{"compound": "gaseous SiH3(iBu)", "system": "name: isobutylsilane", "method": "ωB97X-D3(BJ)", "Hirshfeld charge of the silicon atom [e]": 0.30, "Hirshfeld charge on each terminal H atom bonded to the central Si [e]": -0.08, "Hirshfeld charge on the isobutyl ligand [e]": -0.05}
{"compound": "gaseous SiF3(dmp)", "system": "name: (3-dimethylaminopropyl)trifluorosilane", "method": "ωB97X-D3(BJ)", "Hirshfeld charge of the silicon atom [e]": 0.48, "lowest net atomic charge on F from Hirshfeld population analysis [e]": -0.24, "highest Hirshfeld charge on any F atom [e]": -0.20, "Hirshfeld charge on the 3-dimethylaminopropyl ligand [e]": 0.17}
{"compound": "gaseous SiHEt3", "system": "name: triethylsilane", "method": "ωB97X-D3(BJ)", "Hirshfeld charge of the silicon atom [e]": 0.34, "partial charge (Hirshfeld) of the lone H on central Si [e]": -0.10, "Hirshfeld partial charge of each Et group [e]": -0.08}
{"compound": "gaseous SiH(OH)⁺", "system": "doublet, cation of: hydrido(hydroxo)silicon", "method": "ωB97X-D3(BJ)", "Hirshfeld charge of the silicon atom [e]": 0.87, "partial charge (Hirshfeld) of the lone H on central Si [e]": 0.06, "hydroxo ligand Hirshfeld charge q(OH) [e]": 0.07, "Hirshfeld spin on Si": 0.72, "Hirshfeld spin on the terminal H bound directly to the central Si": 0.17, "Hirshfeld fragment spin population ρ_spin of the hydroxo ligand": 0.11}
{"compound": "gaseous SiH2Me⁺", "system": "singlet, cation of: dihydrido(methyl)silicon", "method": "ωB97X-D3(BJ)", "Hirshfeld charge of the silicon atom [e]": 0.82, "Hirshfeld charge on each terminal H atom bonded to the central Si [e]": 0.01, "Hirshfeld charge on the CH₃ ligand [e]": 0.15}
{"compound": "gaseous Si(CF3)F2⁻", "system": "singlet, anion of: difluoro(trifluoromethyl)silicon", "method": "ωB97X-D3(BJ)", "Hirshfeld charge of the silicon atom [e]": -0.04, "q_Hirshfeld(CF3) [e]": -0.38, "Hirshfeld charge on each terminal F atom bonded to the central Si [e]": -0.29}
{"compound": "gaseous SiH3(CH2Ph)⁺", "system": "doublet, cation of: (benzyl)silane", "method": "ωB97X-D3(BJ)", "Hirshfeld charge of the silicon atom [e]": 0.40, "Hirshfeld charge on each terminal H atom bonded to the central Si [e]": -0.04, "Hirshfeld charge on the benzyl ligand [e]": 0.73, "Hirshfeld spin on Si": 0.08, "Hirshfeld ρs per terminal H at the central Si": 0.02, "Hirshfeld spin population on the benzyl ligand": 0.90}
{"compound": "gaseous SiCpCl2⁻", "system": "singlet, anion of: dichloro(cyclopentadienyl)silicon", "method": "ωB97X-D3(BJ)", "Hirshfeld charge of the silicon atom [e]": 0.04, "Hirshfeld fragment charge of Cp [e]": -0.42, "Hirshfeld net atomic charge on each chlorine [e]": -0.31}
{"compound": "gaseous Si(CH2Ph)Cl3", "system": "name: (benzyl)trichlorosilane", "method": "ωB97X-D3(BJ)", "Hirshfeld charge of the silicon atom [e]": 0.36, "Hirshfeld charge on the benzyl ligand [e]": -0.03, "Hirshfeld net atomic charge on each chlorine [e]": -0.11}
{"compound": "gaseous Si(NMe2)2(OMe)⁺", "system": "singlet, cation of: bis(dimethylamido)(methoxo)silicon", "method": "ωB97X-D3(BJ)", "Hirshfeld charge of the silicon atom [e]": 0.69, "Hirshfeld partial charge on each N(CH3)2 ligand [e]": 0.15, "q_Hirshfeld(OMe) [e]": 0.01}
{"compound": "gaseous Si(NH2)(NMe2)3", "system": "name: aminotris(dimethylamino)silane", "method": "ωB97X-D3(BJ)", "Hirshfeld charge of the silicon atom [e]": 0.47, "net Hirshfeld charge on the amido (NH2) group [e]": -0.11, "Hirshfeld partial charge on each N(CH3)2 ligand [e]": -0.11}
{"compound": "gaseous SiMe(vinyl)", "system": "name: methyl(vinyl)silicon", "method": "ωB97X-D3(BJ)", "Hirshfeld charge of the silicon atom [e]": 0.21, "Hirshfeld charge on the CH₃ ligand [e]": -0.11, "vinyl ligand charge (Hirshfeld) [e]": -0.10}